Within r2SCAN+U, F6 In1 Mo1 Zn1 (P312) (at 300 K) is found to have a median speed of the phonons responsible for heat conduction along the hardest heat-flow direction of 0.92 km s⁻¹ and a τ_median of heat carriers along the axis of smallest κ of 3.2 ps.